compound, case, theory, remark, result
the aqueous cleavage of the Si-N bond of Si(NH2)2(OH)-NH2 (a cluster model of silicon nitride) by acid hydrolysis with H3O⁺, "3 further explicit waters, etchant at 1 mol/L, associative path", ωB97M-V/SMD//B3LYP-D4, this method missed its lab check; ωB97M-V's Si-N barriers are far below those from measured etch rates, gas-phase electronic contribution to the activation free energy at 25 °C 22.9 kJ mol⁻¹; continuum solvation contribution to the Gibbs energy of activation at 25 °C 27.9 kJ mol⁻¹; contribution of the zero-point energy change to the free energy of activation at 25 °C -13.2 kJ mol⁻¹; thermal enthalpy contribution to the Gibbs free energy of activation at 25 °C 2.3 kJ mol⁻¹; -TΔS term in the Gibbs free energy barrier at 25 °C -6.5 kJ mol⁻¹
RuCl2Br + Cl channel of gas-phase RuCl3Br dissociation, -, r2SCAN-D4//ωB97X-D3(BJ), not checked against measurements; a ground state's spin is unsure, D_0 2.61 eV
S substituting for Co at the Σ9 (221)[1-10] symmetric tilt grain boundary in fluorite CoSi2, with 0.79 solute atoms per square nanometre, LAK + Landauer transport, the same calculation in r2SCAN missed its lab check on pure metals' clean boundaries; the solute hardly binds there; the solute's site lies off the boundary plane; may not be converged, solute contribution to the specific grain boundary resistance 0.070 fΩ m²; AR 2.13 fΩ m²; average electron reflection coefficient 63.2 %; Landauer conductance per unit area 0.2969 ×10¹⁵ S/m²
perovskite SrHfO3 with 1 Ga for Hf and 1 Nb for Hf in 8 formula units, "lowest arrangement found, stress-free, space group P-1", DD-PBE0 on r2SCAN+rVV10 geometries, not checked against measurements, calculated energy band gap 5.0 eV